Computed values

β-cristobalite silica (I-42d, No. 122), neutral oxygen vacancy defect (v_O), cell size N_atoms = 24
functional: r2SCAN meta-GGA
average nearest-neighbor outward relaxation at the defect site: -0.316 Å
maximum host-atom displacement: 0.685 Å

BiInH6 (P4/mmm, No. 123), neutral hydrogen vacancy defect (v_H) (next to 2 In), cell size N_atoms = 32
functional: DFT (PBEsol)
average nearest-neighbor outward relaxation at the defect site: 0.236 Å
maximum host-atom displacement: 0.236 Å